Computed values

* Br6Li2Re (space group No. 162): LDA (remark: not the ground state) magnetization M 0.33 Bohr magnetons per atom
* Ti2V2W3 (space group No. 166), (10-11) facet, film thickness 7.5 Å: r2SCAN magnetization M 0.62 Bohr magnetons per atom
* Fe7Ni2, (0001) film, about 7 Å thick ({111} on the underlying cubic axes): HISS magnetization M 2.56 Bohr magnetons per atom
* β-Cl3CrRb (space group No. 12): GAM (remark: not the ground state) magnetization M 0.80 Bohr magnetons per atom